We ran PBEsol on the (110) ZrRuCoGa surface (#216) (6.5 Å thick) and found that its WF is 4.30 eV.